Simulation summary

HSE06 on r2SCAN+rVV10 geometries run on 3-layer stack of BN in Ab Bc Ab stacking, sites lettered from the bottom, anions in capitals, in an applied vertical field D/ε0, positive upward, atoms held fixed, steps are vacuum above minus below, without the applied field's own drop (remark: not checked against measurements) finished: electrostatic potential step at D/ε0 = -2 V/nm = -1210.4 mV, electrostatic potential step at D/ε0 = 0 V/nm = 0.0 mV, electrostatic potential step at D/ε0 = 2 V/nm = 1210.4 mV
HSE06 on r2SCAN+rVV10 geometries run on multilayer MoS2 (N = 4 layers) in AbA/BcB/CaC/AbA registry, sites lettered from the bottom, anions in capitals, in an applied vertical field D/ε0, positive upward, atoms held fixed, steps are vacuum above minus below, without the applied field's own drop (remark: not checked against measurements) finished: electrostatic potential step at D/ε0 = -2 V/nm = -4213.3 mV, electrostatic potential step at D/ε0 = 0 V/nm = -152.8 mV, electrostatic potential step at D/ε0 = 2 V/nm = 3907.7 mV
DFT-LDA run on few-layer WSe2 (N = 3, stacking order AbA BcB AbA), sites lettered from the bottom, anions in capitals, in an applied vertical field D/ε0, positive upward, atoms held fixed, steps are vacuum above minus below, without the applied field's own drop (remark: not checked against measurements) finished: electrostatic potential step at D/ε0 = -2 V/nm = -3372.2 mV, electrostatic potential step at D/ε0 = -1 V/nm = -1686.3 mV, electrostatic potential step at D/ε0 = -0.4 V/nm = -674.6 mV, electrostatic potential step at D/ε0 = 0 V/nm = 0.0 mV, electrostatic potential step at D/ε0 = 0.4 V/nm = 674.6 mV, electrostatic potential step at D/ε0 = 1 V/nm = 1686.3 mV
r2SCAN+rVV10 run on α-In2Se3-type monolayer of In2S3 in its polar form, the polar form is taken with its fourfold metal below and sixfold above, in an applied vertical field D/ε0, positive upward, atoms held fixed, steps are vacuum above minus below, without the applied field's own drop (remark: not checked against measurements) finished: electrostatic potential step at D/ε0 = -2 V/nm = -3172.9 mV, electrostatic potential step at D/ε0 = -1 V/nm = -2406.1 mV, electrostatic potential step at D/ε0 = -0.4 V/nm = -1945.8 mV, electrostatic potential step at D/ε0 = 0 V/nm = -1639.0 mV, electrostatic potential step at D/ε0 = 0.4 V/nm = -1332.0 mV, electrostatic potential step at D/ε0 = 1 V/nm = -871.3 mV
rev-vdW-DF2 run on 4-layer stack of InSe in AbbA BccB CaaC AbbA stacking, sites lettered from the bottom, anions in capitals, in an applied vertical field D/ε0, positive upward, atoms held fixed, steps are vacuum above minus below, without the applied field's own drop (remark: not checked against measurements) finished: electrostatic potential step at D/ε0 = -2 V/nm = -6033.4 mV, electrostatic potential step at D/ε0 = -1 V/nm = -3022.4 mV, electrostatic potential step at D/ε0 = -0.4 V/nm = -1221.2 mV, electrostatic potential step at D/ε0 = 0 V/nm = -20.2 mV, electrostatic potential step at D/ε0 = 0.4 V/nm = 1180.8 mV, electrostatic potential step at D/ε0 = 1 V/nm = 2982.8 mV
HSE06 on r2SCAN+rVV10 geometries run on a parallel bilayer of GaSe in AbbA BccB stacking, sites lettered from the bottom, anions in capitals, in an applied vertical field D/ε0, positive upward, atoms held fixed, steps are vacuum above minus below, without the applied field's own drop (remark: not checked against measurements) finished: electrostatic potential step at D/ε0 = -2 V/nm = -2654.9 mV, electrostatic potential step at D/ε0 = 0 V/nm = -15.7 mV, electrostatic potential step at D/ε0 = 2 V/nm = 2623.5 mV
HSE06 on r2SCAN+rVV10 geometries run on a bilayer of MoSSe (S-Mo-Se from the bottom) on MoSSe (Se-Mo-S from the bottom) in AbA BcB stacking, sites lettered from the bottom, anions in capitals, in an applied vertical field D/ε0, positive upward, atoms held fixed, steps are vacuum above minus below, without the applied field's own drop (remark: not checked against measurements) finished: electrostatic potential step at D/ε0 = -2 V/nm = -2179.9 mV, electrostatic potential step at D/ε0 = 0 V/nm = -60.6 mV, electrostatic potential step at D/ε0 = 2 V/nm = 2058.4 mV
r2SCAN+rVV10 run on R-type WS2/MoS2 heterobilayer (WS2 on top) with AbA BcB stacking, sites lettered from the bottom, anions in capitals, strained to a common lattice, in an applied vertical field D/ε0, positive upward, atoms held fixed, steps are vacuum above minus below, without the applied field's own drop (remark: not checked against measurements) finished: electrostatic potential step at D/ε0 = -2 V/nm = -2062.4 mV, electrostatic potential step at D/ε0 = -1 V/nm = -1042.2 mV, electrostatic potential step at D/ε0 = -0.4 V/nm = -430.2 mV, electrostatic potential step at D/ε0 = 0 V/nm = -22.2 mV, electrostatic potential step at D/ε0 = 0.4 V/nm = 385.7 mV, electrostatic potential step at D/ε0 = 1 V/nm = 998.1 mV